Simulation summary

Task: estimate the r2SCAN meta-GGA result for AlGaIn₂P₄ (space group Cm) ((001) in-plane biaxial strain of -3%).
Answer: longest Ga–X distance (X = first-shell neighbor) 2.362 Å and strain along the (001) plane normal 2.509 %

Task: estimate the DFT (PBEsol) result for Ga₂InP₃ (space group Imm2).
Answer: longest Ga–X distance (X = first-shell neighbor) 2.375 Å

Q: What does DFT (PBEsol) give for GaSc₅YN₇ (space group Cm) ((001) in-plane biaxial strain of +1.6%)?
A: The longest Ga–X distance (X = first-shell neighbor) is 2.242 Å and the strain along the (001) plane normal is -1.106 %.

Q: What does DFT (PBEsol) give for AlGa₃N₄ (space group Pm) ((001) in-plane biaxial strain of -1%)?
A: The longest Ga–X distance (X = first-shell neighbor) is 1.953 Å and the strain along the (001) plane normal is 0.651 %.

Task: estimate the PBE+D3(BJ) result for GaB₅N₄P₂ (space group Cm) (under an applied pressure of 0.5 GPa).
Answer: longest Ga–X distance (X = first-shell neighbor) 1.891 Å and volume strain ε_V -2.404 %

Task: estimate the DFT (PBE) result for AlGaInN₃ (space group Cc) (+1.6% strain applied along the [010] axis).
Answer: longest Ga–X distance (X = first-shell neighbor) 1.985 Å and strain averaged over the two transverse directions -0.406 %

Q: What does DFT (PBE) give for Al₂Ga₂AsP₃ (space group Fmm2) (+1% strain applied along the [010] axis)?
A: The longest Ga–X distance (X = first-shell neighbor) is 2.468 Å and the strain averaged over the two transverse directions is -0.232 %.

Task: estimate the DFT (PBE) result for Ga2Al3 (space group C2/m) (-1.2% biaxial strain in the (001) plane).
Answer: longest Ga–X distance (X = first-shell neighbor) 3.001 Å and strain along the (001) plane normal 1.618 %

Task: estimate the DFT (PBEsol) result for gallium (Ga) (space group Cmce) (+1% strain applied along the [010] axis).
Answer: longest Ga–X distance (X = first-shell neighbor) 2.791 Å and strain averaged over the two transverse directions -0.226 %

Q: What does DFT (PBEsol) give for InGaO3 (space group Cm) (-1.5% uniaxial strain along [010])?
A: The longest Ga–X distance (X = first-shell neighbor) is 2.109 Å and the strain averaged over the two transverse directions is 0.399 %.

Q: What does DFT (PBE) give for GaAlSc₂O₆ (space group Cm) ((010) in-plane biaxial strain of -2.4%)?
A: The longest Ga–X distance (X = first-shell neighbor) is 1.919 Å and the strain along the (010) plane normal is 1.394 %.

Q: What does DFT (PBEsol) give for Y3GaO6 (space group Cmc21) (-0.5% uniaxial strain along [001])?
A: The longest Ga–X distance (X = first-shell neighbor) is 1.878 Å and the strain averaged over the two transverse directions is 0.135 %.

Q: What does DFT (PBEsol) give for AlGa₂N₃ (space group Cm) ((001) in-plane biaxial strain of -1.5%)?
A: The longest Ga–X distance (X = first-shell neighbor) is 1.952 Å and the strain along the (001) plane normal is 1.130 %.

Task: estimate the DFT (PBEsol) result for AlGaCu (space group Fmmm) ((001) in-plane biaxial strain of +1.5%).
Answer: longest Ga–X distance (X = first-shell neighbor) 3.223 Å and strain along the (001) plane normal -1.071 %

Q: What does DFT (PBEsol) give for Ga3P2As (space group Cc) (-3% biaxial strain in the (001) plane)?
A: The longest Ga–X distance (X = first-shell neighbor) is 2.422 Å and the strain along the (001) plane normal is 1.452 %.

Q: What does DFT (PBE) give for CuGaW2O8 (space group P2) (+0.5% biaxial strain in the (010) plane)?
A: The longest Ga–X distance (X = first-shell neighbor) is 2.075 Å and the strain along the (010) plane normal is -0.500 %.

Task: estimate the DFT (PBE) result for InGaPSb (space group Pmm2) ((001) in-plane biaxial strain of -1%).
Answer: longest Ga–X distance (X = first-shell neighbor) 2.649 Å and strain along the (001) plane normal 0.915 %

Task: estimate the DFT (PBEsol) result for ScInGaN3 (space group Imm2) (+1.2% biaxial strain in the (001) plane).
Answer: longest Ga–X distance (X = first-shell neighbor) 1.997 Å and strain along the (001) plane normal -1.636 %

Q: What does DFT (PBEsol) give for GaInN₂ (space group Cm) (+0.5% strain applied along the [001] axis)?
A: The longest Ga–X distance (X = first-shell neighbor) is 2.001 Å and the strain averaged over the two transverse directions is -0.159 %.

Task: estimate the DFT (PBEsol) result for Ga₂MoSc (space group Pmm2) ((001) in-plane biaxial strain of -1%).
Answer: longest Ga–X distance (X = first-shell neighbor) 3.207 Å and strain along the (001) plane normal 0.986 %

Task: estimate the DFT (PBEsol) result for Ga₄SrBaTe₈ (space group C2) (-0.75% strain applied along the [001] axis).
Answer: longest Ga–X distance (X = first-shell neighbor) 2.650 Å and strain averaged over the two transverse directions 0.201 %

Q: What does DFT (PBEsol) give for GaScSi₂O₇ (space group C2) (under an applied pressure of 5 GPa)?
A: The longest Ga–X distance (X = first-shell neighbor) is 2.037 Å and the volume strain ε_V is -2.830 %.

Q: What does DFT (PBEsol) give for Ga₅InP₃As₃ (space group Pm) (+2% strain applied along the [001] axis)?
A: The longest Ga–X distance (X = first-shell neighbor) is 2.478 Å and the strain averaged over the two transverse directions is -0.505 %.

Task: estimate the DFT (PBEsol) result for Ga8PAs6Sb (space group Pmm2) (+2% biaxial strain in the (001) plane).
Answer: longest Ga–X distance (X = first-shell neighbor) 2.609 Å and strain along the (001) plane normal -1.854 %